Cd4SeTe4Zn (space group R3m, no. 160); SevenNet-0 (machine-learned potential); cell volume per atom: 33.7 Å³ per atom
ZrMoSe3Te (space group P3m1), As substituting for Se (site 2 of 3), 1 in 12; HSE06; density of states N(E) averaged over approximately EF ± 0.4 eV: 0.338 states/eV per atom
Ba3O12Ta4 (space group Im-3m, no. 229), Ta-site Nb, 1 in 8; r²SCAN; density of states N(E) averaged over approximately EF ± 0.4 eV: 0.178 states/eV per atom
InLa3O6 (space group Cmc2_1, no. 36), In-site Fe, 1 in 4; HSE06; calculated maximum gap around the Fermi energy: 4.217 eV; calculated energy of the lowest unoccupied state relative to the highest occupied state: 4.217 eV; total magnetization of the cell: 5 μ_B; maximum site-projected spin moment: 3.924 μ_B